First-principles data

Crystal & Symmetry & Theory & Result \\
\hline
orthorhombic YRe$_2$SiC & Cmcm, No. 63 & r²SCAN & ΔH$_f$ -0.54 eV/atom \\
trigonal Mg$_2$ZnO$_3$ & P$\bar{3}$m1, No. 164 & r2SCAN+rVV10 & bulk modulus 178 GPa \\